Calculated properties

Crystal; Space group; Case; Theory; Remark; Result
cubic LaOF; F-43m; -; PET-OMat-S (machine-learned potential); -; "lowest optical phonon at the zone centre (negative if imaginary) 219.6 cm⁻¹; mean lattice thermal conductivity at 300 K 6.497 W/(m K); mean lattice thermal conductivity at 300 K with a single isotope of each element 6.498 W/(m K)"
Cd2Al2O5; R3m; -; r2SCAN; -; lowest optical phonon at the zone centre (negative if imaginary) 46.57 cm⁻¹
Pb2Cd2S3Te; Cm; -0.8% uniaxial strain along [010]; r2SCAN; doubtful: this method may have relaxed the cell to another structure than the given one; lowest optical phonon at the zone centre (negative if imaginary) 15.29 cm⁻¹
Mn5Fe; Cmmm; -; r2SCAN; doubtful; lowest optical phonon at the zone centre (negative if imaginary) 171.5 cm⁻¹
Cd3Hg2S4Te; Imm2; at 4 GPa; PET-MAD-S 1.6 (machine-learned potential); -; lowest optical phonon at the zone centre (negative if imaginary) 16.14 cm⁻¹
Al2B3N5; R3m; at 5 GPa; PBEsol; -; "lowest optical phonon at the zone centre (negative if imaginary) 132.7 cm⁻¹; mean lattice thermal conductivity at 300 K 98.18 W/(m K); lattice thermal conductivity across the c axis at 300 K 123.1 W/(m K); mean lattice thermal conductivity at 300 K with a single isotope of each element 102.9 W/(m K)"
Sr2BiCl; R-3m; -; BEEF-vdW; -; lowest optical phonon at the zone centre (negative if imaginary) 47.26 cm⁻¹
NiPtCu8; P4/m; -; EAM (force field); -; lowest optical phonon at the zone centre (negative if imaginary) 111.2 cm⁻¹
Cr3Si-type V3Pt; -; +2.4% biaxial strain in the (001) plane; CHGNet 0.3.0 (machine-learned potential); -; lowest optical phonon at the zone centre (negative if imaginary) 36.93 cm⁻¹
In2Al3P2Sb3; R3m; on the lattice of In2Al3As2Sb3; r2SCAN; -; lowest optical phonon at the zone centre (negative if imaginary) 35.09 cm⁻¹
hexagonal WC; P-6m2; +6.75% shear strain between [0001] and [11-20]; MACE-MPA-0 (machine-learned potential); -; lowest optical phonon at the zone centre (negative if imaginary) 540.4 cm⁻¹
In2Al3As2Sb3; R3m; -; r2SCAN; -; lowest optical phonon at the zone centre (negative if imaginary) 32.67 cm⁻¹